crystal, case, functional, remark, activation barrier for moving 10 Å from the ground-state site [eV]
single interstitial Al atom in a-Y2O3, "in charge state +1, mean value across supercells", HSE06 on r2SCAN geometries, not checked against measurements; a learned potential made the glass; charge or spin leaves the guest in some cells; a saddle is unconfirmed; a lower path may be missing, 3.50
single interstitial Tl atom in a-InGaZnO4, "in charge state +1, mean value across supercells", r2SCAN+rVV10 on r2SCAN geometries, not checked against measurements; a learned potential made the glass; charge or spin leaves the guest in some cells; a lower path may be missing, 2.63
single interstitial Ba atom in a-SiO2, "in charge state +2, mean value across supercells", r2SCAN, not checked against measurements; a learned potential made the glass; a lower path may be missing, 1.44
an extra Mg atom in amorphous TiO2, "charge +2, mean over cells", HSE06 on r2SCAN geometries, not checked against measurements; a learned potential made the glass, 2.36
single Ga interstitial in a-C:H with 36% H content, "in charge state 0, mean value across supercells", r2SCAN, not checked against measurements; the glass is a bond-switching model; charge or spin leaves the guest in some cells; a lower path may be missing, 2.48
an extra K atom in amorphous SiOₓ with x = 1.5, "charge +1, mean over cells", DD-PBE0 on r2SCAN geometries, not checked against measurements; the glass is a bond-switching model, 1.33
single interstitial La atom in a-ZrO2, "in charge state +3, mean value across supercells", r2SCAN, not checked against measurements; a learned potential made the glass; a lower path may be missing; a saddle is unconfirmed, 6.76
single interstitial Rb atom in a-Si3N4, "in charge state +1, mean value across supercells", HSE06 on r2SCAN geometries, not checked against measurements; a learned potential made the glass; the guest binds to a flaw of the glass in some cells; a lower path may be missing, 6.81
an extra Ir atom in hydrogenated amorphous silicon carbonitride (SiCN:H) with 39% H, "charge +1, mean over cells", PBEsol on r2SCAN geometries, not checked against measurements; the glass is a bond-switching model; a lower path may be missing, 4.09
additional Sb atom in F-doped silica glass (SiOF) with 7% F, "in charge state 0, mean value across supercells", DD-PBE0 on r2SCAN geometries, not checked against measurements; the glass is a bond-switching model, 2.04
an extra Al atom in hydrogenated amorphous silicon nitride (SiN:H) with 20% H, "charge +1, mean over cells", r2SCAN, "not checked against measurements; the glass is a bond-switching model; may be too low, as a lower state was found; a lower path may be missing; the guest binds to a flaw of the glass in some cells", 3.79
an extra Mo atom in organosilicate glass (SiCOH) with two methyl groups to three Si, "charge 0, mean over cells", HSE06 on r2SCAN geometries, not checked against measurements; the glass is a bond-switching model; a saddle is unconfirmed; an electronic state is unsure, 2.21